HSE06 hybrid DFT run on orthorhombic Ba₃Zn₄Si₄ (Immm), neutral silicon-on-zinc antisite (4-fold site), periodic cell with 33 atoms finished: electronic DOS in a window of about ±0.4 eV centered on the Fermi energy = 0.261 states/eV per atom
DFT-LDA run on orthorhombic HfTaSi (Ima2) finished: electronic DOS in a window of about ±0.4 eV centered on the Fermi energy = 0.523 states/eV per atom
OFR2 run on orthorhombic Zr₂CuGe₄ (Cmcm), substitutional silicon impurity at the germanium site (site 3 of 4), 12.5% Si substitution finished: electronic DOS in a window of about ±0.4 eV centered on the Fermi energy = 0.297 states/eV per atom
DFT (PBEsol) run on tetragonal EuZn₁₁ (I4₁/amd) finished: electronic DOS in a window of about ±0.4 eV centered on the Fermi energy = 0.645 states/eV per atom, degree of spin polarisation around EF = 70.47 %, Voigt–Reuss–Hill shear modulus = 58.95 GPa, Hill Young's modulus EH = 144.7 GPa, elastic constant C11 = 168.4 GPa, elastic constant C12 = 48.73 GPa
rev-vdW-DF2 run on triclinic Hf₂Ti₂Te₃S₃Se₂ (P1) finished: electronic DOS in a window of about ±0.4 eV centered on the Fermi energy = 0.343 states/eV per atom, formation energy referenced to the Cm phases of HfTiS₃Se and HfTiTe₃Se = 8.888 meV/atom
HSE06 hybrid DFT run on orthorhombic Sc₆Rh₅Ge (Immm), neutral rhodium vacancy defect (site 3 of 3), periodic cell with 24 atoms finished: electronic DOS in a window of about ±0.4 eV centered on the Fermi energy = 0.395 states/eV per atom
HISS run on Ba4Ag3Ga (Pmm2) finished: electronic DOS in a window of about ±0.4 eV centered on the Fermi energy = 0.656 states/eV per atom
r²SCAN+rVV10+SOC run on monoclinic NbW₃Se₆Te₂ (Pm) finished: electronic DOS in a window of about ±0.4 eV centered on the Fermi energy = 0.282 states/eV per atom
DFT (PBEsol) run on trigonal AlB₃P₂As₂ (P3m1), substitutional selenium impurity at the phosphorus site (site 1 of 2), sublattice concentration 1/8 finished: electronic DOS in a window of about ±0.4 eV centered on the Fermi energy = 0.230 states/eV per atom
r²SCAN+SOC run on In3Ga2PSb4 (R3m) finished: electronic DOS in a window of about ±0.4 eV centered on the Fermi energy = 0.072 states/eV per atom
HSE06 hybrid DFT run on tetragonal Ti₃WZn₂ (P4/mmm), substitutional gallium impurity at the zinc site, sublattice concentration 1/8 finished: electronic DOS in a window of about ±0.4 eV centered on the Fermi energy = 0.567 states/eV per atom
SOGGA run on tetragonal ZrPd₁₄Bi (P4/mmm), neutral palladium vacancy defect (site 5 of 5), periodic cell with 32 atoms finished: electronic DOS in a window of about ±0.4 eV centered on the Fermi energy = 1.030 states/eV per atom
DFT (PBEsol) run on orthorhombic Sr₂MgIr₃Sb₄ (C222), substitutional iron impurity at the iridium site (4-fold site), sublattice concentration 1/9 finished: electronic DOS in a window of about ±0.4 eV centered on the Fermi energy = 0.529 states/eV per atom, degree of spin polarisation around EF = -15.78 %, net spin magnetic moment per cell = 2.992 μ_B, maximum spin magnetic moment on a single atom = 2.794 μ_B
OFR2 run on cubic Fe₂Al₃Si (Fd3̄m) finished: electronic DOS in a window of about ±0.4 eV centered on the Fermi energy = 0.568 states/eV per atom
vdW-DF-C09 run on Ti2Cr2CuTe8 (Imm2) finished: electronic DOS in a window of about ±0.4 eV centered on the Fermi energy = 0.430 states/eV per atom, degree of spin polarisation around EF = 28.72 %, maximum spin magnetic moment on a single atom = 2.955 μ_B
DFT-LDA run on V (Pm-3n), neutral V vacancy (12-fold site), 32-atom cell finished: electronic DOS in a window of about ±0.4 eV centered on the Fermi energy = 1.472 states/eV per atom
DFT (PBEsol) run on hexagonal Sc₈Se (P6̄2m), neutral scandium vacancy defect (13-fold site), periodic cell with 27 atoms finished: electronic DOS in a window of about ±0.4 eV centered on the Fermi energy = 1.285 states/eV per atom
r2SCAN meta-GGA run on trigonal ScCoZn (P31m), neutral hydrogen interstitial defect, periodic cell with 27 atoms finished: electronic DOS in a window of about ±0.4 eV centered on the Fermi energy = 0.719 states/eV per atom
r2SCAN meta-GGA run on orthorhombic Ta₆Mo₅Co (Immm), neutral carbon interstitial defect, periodic cell with 24 atoms finished: electronic DOS in a window of about ±0.4 eV centered on the Fermi energy = 0.565 states/eV per atom
DFT (PBEsol) run on PtAg3 (P-6m2), Pd substituting for Pt, 1 in 9 finished: electronic DOS in a window of about ±0.4 eV centered on the Fermi energy = 0.339 states/eV per atom
r²SCAN+rVV10 run on hexagonal FePd₃ (P6₃/mmc), neutral boron interstitial defect, periodic cell with 24 atoms finished: electronic DOS in a window of about ±0.4 eV centered on the Fermi energy = 0.618 states/eV per atom, degree of spin polarisation around EF = -54.32 %, net spin magnetic moment per cell = 25.75 μ_B, maximum spin magnetic moment on a single atom = 3.586 μ_B
AM05+U run on hexagonal UB₂ (P6/mmm), neutral oxygen interstitial defect, periodic cell with 36 atoms finished: electronic DOS in a window of about ±0.4 eV centered on the Fermi energy = 0.794 states/eV per atom
DFT (PBEsol) run on YCrPt6 (P4/mmm), neutral Pt vacancy (next to 4 Cr and 8 Pt), 32-atom cell finished: electronic DOS in a window of about ±0.4 eV centered on the Fermi energy = 0.909 states/eV per atom, degree of spin polarisation around EF = 45.30 %, maximum spin magnetic moment on a single atom = 2.462 μ_B
HSE06 hybrid DFT run on triclinic Sn₃SbBi₃ (P1̄), neutral native bismuth interstitial, periodic cell with 28 atoms finished: electronic DOS in a window of about ±0.4 eV centered on the Fermi energy = 0.458 states/eV per atom
OFR2 run on tetragonal Ga₃S₄ (I4₁/amd) finished: electronic DOS in a window of about ±0.4 eV centered on the Fermi energy = 0.270 states/eV per atom
r2SCAN meta-GGA run on tetragonal In₃S₄ (I4₁/amd) finished: electronic DOS in a window of about ±0.4 eV centered on the Fermi energy = 0.322 states/eV per atom
DFT (PBEsol) run on half-Heusler HfRuSb, neutral hafnium vacancy defect, periodic cell with 24 atoms finished: electronic DOS in a window of about ±0.4 eV centered on the Fermi energy = 0.831 states/eV per atom
DFT-LDA run on orthorhombic V₃Pd₆CuAg₂ (Cmmm) finished: electronic DOS in a window of about ±0.4 eV centered on the Fermi energy = 0.879 states/eV per atom
HSE06 hybrid DFT run on orthorhombic Ca₂ScPt₄Si₃ (C222), neutral oxygen interstitial defect, periodic cell with 30 atoms (remark: doubtful: the average over energy may be far from the value at the Fermi level itself, and can even change the other way) finished: electronic DOS in a window of about ±0.4 eV centered on the Fermi energy = 0.387 states/eV per atom
HSE12s run on tetragonal Ba₄ZnIn₂ (I4/mmm), substitutional gallium impurity at the indium site, sublattice concentration 1/8 finished: electronic DOS in a window of about ±0.4 eV centered on the Fermi energy = 0.845 states/eV per atom
r2SCAN meta-GGA run on monoclinic HfTi₄C₂N₃ (C2/m), neutral nitrogen-on-carbon antisite, periodic cell with 30 atoms finished: electronic DOS in a window of about ±0.4 eV centered on the Fermi energy = 0.339 states/eV per atom
DFT (PBEsol) run on hexagonal Zr₆AlAs₂ (P6̄2m) finished: electronic DOS in a window of about ±0.4 eV centered on the Fermi energy = 0.574 states/eV per atom, Voigt–Reuss–Hill shear modulus = 66.84 GPa, Hill Young's modulus EH = 170.6 GPa, elastic constant C11 = 220.5 GPa, elastic constant C12 = 92.71 GPa, elastic constant C13 = 86.29 GPa